## monoclinic CrSb2S4Br (space group #12)
r2SCAN+rVV10 results
b-axis hole mass mh,b: 0.40 m0
hole effective mass at 10 degrees from the direction perpendicular to the ab plane: 1.3 m0
valence-band hole effective mass at an angle of 10° to a: 3.1 m0

## monoclinic K6SBr2Cl2 (space group #12)
r2SCAN+rVV10 results
hole effective mass at 5° from [10−1]: 32 m0